First-principles data

bare Ir(111), C atom (in C8H24N4Ta; bonded to 3 H and N; one of 8 alike) of the adsorbed product of the step Ta(NMe2)5 → Ta(NMe2)4* + NMe2*, coverage 0.98 per nm²
functional: r2SCAN+rVV10
remark: the product may have lower forms
minimum C–H bond length: 1.09 Å
longest C–H bond length: 1.10 Å
length of the C–N bond: 1.47 Å
vertical distance above the highest heavy atom of the adsorbate-free surface: 2.8 Å

am-Al$_{2}$O$_{3}$ with a surface OH concentration of 7.2 per nm², C atom (in a molecule with no bond to the surface; bonded to 2 H and 2 C; one of 2 alike) of intact adsorbed tricarbonyl(1,3-cyclohexadiene)ruthenium, adsorbate coverage of 0.90 per nm²
functional: r2SCAN+rVV10
remark: one small patch, and a learned potential made the glass; the surface is metastable, as it has a lower form
minimum C–H bond length: 1.09 Å
longest C–H bond length: 1.10 Å
length of the shortest carbon–carbon bond: 1.51 Å
longest C–C bond length: 1.53 Å
vertical distance above the highest heavy atom of the adsorbate-free surface: 1.8 Å

low-cristobalite SiO$_{2}$ (101) facet terminated by single silanols at 4.9/nm², C atom (in C6H18N3Zr; bonded to 3 H and N; one of 2 alike) of the adsorbed product of the step O-Zr(NEtMe)3* + NH3 → O-Zr(NH2)(NEtMe)2* + HNEtMe (earlier: Zr(NEtMe)4 binds at O-H and loses NEtMe as HNEtMe), adsorbate coverage of 0.61 per nm²
functional: r2SCAN+rVV10
remark: the product may have lower forms
minimum C–H bond length: 1.09 Å
longest C–H bond length: 1.10 Å
length of the C–N bond: 1.45 Å
vertical distance above the highest heavy atom of the adsorbate-free surface: 4.0 Å

pristine (010) facet of Pnma NiSi (smallest lattice constant b), C atom (bonded to 2 H, N and C; one of 4 alike) of intact adsorbed Zr(NEtMe)4, adsorbate coverage of 0.44 per nm²
functional: r2SCAN+rVV10
remark: the thin slab distorts; the surface is metastable, as it has a lower form; partly dissociated, with a bond stretched by over 18%
minimum C–H bond length: 1.09 Å
longest C–H bond length: 1.10 Å
length of the C–N bond: 1.47 Å
d_C-C: 1.53 Å
vertical distance above the highest heavy atom of the adsorbate-free surface: 5.1 Å